DFT results

Calculations on tetragonal ZnInAlTe4 in I-4 with DFT-HSE06 yield a calculated largest E_g near the Fermi energy of 1.937 eV and a calculated highest occupied to lowest unoccupied eigenvalue gap of 1.937 eV.
With DFT-r2SCAN, we obtain for the Nb_{W} defect in monoclinic CaWO4 in C2/c (site fraction 1/4) a calculated largest E_g near the Fermi energy of 4.145 eV and a calculated highest occupied to lowest unoccupied eigenvalue gap of 0.000 eV.
With DFT-HSE06, we obtain for a neutral O vacancy (3-fold site) in LiAlSi2O6 in C222 (40-atom cell) a calculated largest E_g near the Fermi energy of 5.672 eV and a calculated highest occupied to lowest unoccupied eigenvalue gap of 5.672 eV.
Calculations on Ge substituting for Al (site 3 of 3) in Ga4Al3P4As3 in Cm (1 in 9) with DFT-HSE06 yield a calculated largest E_g near the Fermi energy of 1.929 eV and a calculated highest occupied to lowest unoccupied eigenvalue gap of 0.000 eV.
With rVV10, we obtain for a neutral Se vacancy (site 4 of 4) in Ge8S3Se4Te in Pm (32-atom cell) a calculated largest E_g near the Fermi energy of 0.441 eV and a calculated highest occupied to lowest unoccupied eigenvalue gap of 0.441 eV.
With DFT-r2SCAN, we obtain for the Mg_{Be} defect (site 2 of 2) in monoclinic BeP2 in C2/c (site fraction 1/8) a calculated largest E_g near the Fermi energy of 0.926 eV and a calculated highest occupied to lowest unoccupied eigenvalue gap of 0.926 eV.
Calculations on triclinic Ga5AlP2Sb4 in P1 with DFT-PBEsol yield a calculated largest E_g near the Fermi energy of 0.544 eV and a calculated highest occupied to lowest unoccupied eigenvalue gap of 0.544 eV.
Calculations on the Fe_{Mn} defect in cubic In2MnZnF6 in Fm-3m (site fraction 1/4) with DFT-HSE06 (remark: doubtful) yield a calculated largest E_g near the Fermi energy of 3.034 eV.
With DFT-r2SCAN, we obtain for monoclinic CdInGaO4 in Cm a calculated largest E_g near the Fermi energy of 0.971 eV and a calculated highest occupied to lowest unoccupied eigenvalue gap of 0.971 eV.
With DFT-HSE06, we obtain for the Se_{Ge} defect (site 1 of 2) in orthorhombic GeS2 in Fdd2 (site fraction 1/12) a calculated largest E_g near the Fermi energy of 2.565 eV and a calculated highest occupied to lowest unoccupied eigenvalue gap of 2.565 eV. Experimentally, undoped GeS2 (phase not stated) has a band gap of 3.4 eV.
Calculations on the Se_{S} defect (site 1 of 2) in rhombohedral Zn7S2Te5 in R3m (dopant: Se, 25%) with DFT-r2SCAN yield a calculated largest E_g near the Fermi energy of 0.832 eV and a calculated highest occupied to lowest unoccupied eigenvalue gap of 0.832 eV.
With DFT-HSE06, we obtain for tetragonal CuAlI4 in I-4 a calculated largest E_g near the Fermi energy of 3.996 eV and a calculated highest occupied to lowest unoccupied eigenvalue gap of 3.996 eV.
Calculations on monoclinic ordered PbZr0.5Ti0.5O3 in Cm with r2SCANh yield a calculated largest E_g near the Fermi energy of 3.901 eV and a calculated highest occupied to lowest unoccupied eigenvalue gap of 3.901 eV.
Calculations on the Si_{B} defect in tetragonal Ga2AlBN4 in P-42m (site fraction 1/4) with optB88-vdW yield a calculated largest E_g near the Fermi energy of 2.933 eV and a calculated highest occupied to lowest unoccupied eigenvalue gap of 0.000 eV.
Calculations on the neutral P_{i} defect in tetragonal ordered AlP0.8Sb0.2 in I-4 (40-atom simulation cell) with DD-r2SCANH yield a calculated largest E_g near the Fermi energy of 1.148 eV, a calculated highest occupied to lowest unoccupied eigenvalue gap of 1.148 eV, a net spin magnetic moment per cell of 1 μ_B and a largest local magnetic moment (spin contribution) of 0.285 μ_B.
Calculations on the Sb_{Li} defect in ferroelectric LiTaO3 in R3c (site fraction 1/14) with DFT-r2SCAN yield a calculated largest E_g near the Fermi energy of 2.634 eV and a calculated highest occupied to lowest unoccupied eigenvalue gap of 0.000 eV. When undoped LiTaO3 (R3c) is measured, the band gap is 4.7 eV.